HSE run on orthorhombic SnIn₃AgAu (space group #25), at 3 GPa (remark: without LO-TO splitting) finished: maximum zone-center phonon frequency (no LO-TO splitting) = 161 cm-1